DFT results

Formula & Symmetry & Case & Functional & CBM depth below vacuum [eV] \\
\hline
Ag$_2$CdGeS$_4$ & I$\bar{4}$2m, No. 121 & (100) surface plane, 13.9 Å film & r2SCAN+rVV10 & 5.29 \\